Calculated properties

bare TiSi$_2$ (001) substrate (C54 phase), C atom (bonded to O and W, and to 2 Si and Ti of the surface; one of 2 alike) of intact adsorbed W(CO)6, coverage = 0.64/nm2 / PBEsol ΔSCF on r²SCAN+rVV10 geometries (remark: its lab check passed, but had no case like this; the thin slab distorts; the surface is metastable, as it has a lower form; at best metastable, as a reacted form is lower) / core-level C 1s binding energy (from the Fermi level, calibrated to one measured line): 284.35 eV
Cu diffusion along the (11$\bar{2}$4)[1$\bar{1}$00] symmetric tilt grain boundary in hcp Ru / r2SCAN (remark: this method missed its lab check) / energy of the substitutional Cu above the most stable state of Cu there: 0.00 eV / energy of the pair of substitutional Cu and a vacancy on Ru sites above the most stable state of Cu there: 1.44 eV / energy of the Cu interstitial or interstitialcy above the most stable state of Cu there: 0.52 eV
F-43m 3C-SiC with Te impurities filling 6.25% of the C sites (N_Te = 3.0×10²¹ cm⁻³), periodic dopants in the neutral charge state, lattice vectors of the r2SCAN-relaxed undoped host, spin-orbit effects omitted / r2SCAN (remark: the same calculation in HSE06 missed its lab check) / calculated change in the band gap (undoped host with as many electrons in jellium): -0.056 eV / optical effective mass (undoped host with as many electrons in jellium): 0.461 m_e / unscreened plasma energy (undoped host with as many electrons in jellium): 4.25 eV
missing germanium atom near the interface of pseudomorphic Si$_{0.75}$Ge$_{0.25}$ on Si(001), 7.6 Å into Si$_{0.75}$Ge$_{0.25}$ from interface 1, local environment 2 Ge + 2 Si / HSE06 (remark: one site in one model) / net spin moment (charge state -1): 1 μB / shortest distance across the vacancy, Si-Ge (charge state -1): 2.79 Å / largest Hirshfeld spin of one atom, on Si (charge state -1): 0.33 μB
the reaction CHCHCHCHC* + O* → CHCHCCHC* + OH* on Co(0001) / RPBE//rev-vdW-DF2 / activation barrier from the separately adsorbed reactants: 1.43 eV
epitaxial Pt film lattice-matched in plane to the bare TaC(100) substrate, 3 ML film / r²SCAN+rVV10 / work function: 5.53 eV / shortest distance from the first layer to substrate C: 2.00 Å / Bader charge per atom of the first layer: -0.27 e / magnitude of the top layer's Hirshfeld spin moment per atom: 0.28 μB / top layer's d-band centre relative to the Fermi level: -2.18 eV
a 5-layer stack of BN in Ab Bc Ca Ab Bc stacking, sites lettered from the bottom, anions in capitals / rev-vdW-DF2 with spin-orbit coupling (remark: not checked against measurements) / calculated band gap: 3.9 eV
amorphous-phase InGaZnO$_4$, In atom (neighbours O at 2.01, 2.07, 2.09 and 2.17 Å; nearest metal Ga at 3.34 Å; 3.97 Å from the defect) at interstitial H (charge 0; as H on metal; nearest metals Zn at 1.8 Å, Zn at 2.7 Å, Ga at 3.0 Å, Ga at 3.3 Å and Ga at 3.3 Å) / r2SCAN (remark: a learned potential made the glass; this method's Ga and In couplings were 30 to 70% too small in two measured radicals; the isotropic part lacks core polarization; this form is never the stable one in HSE06) / isotropic ¹¹⁵In hyperfine coupling: -10.1 MHz / principal ¹¹⁵In hyperfine value (smallest in size): -8.2 MHz / principal ¹¹⁵In hyperfine value (middle in size): -10.8 MHz / principal ¹¹⁵In hyperfine value (largest in size): -11.3 MHz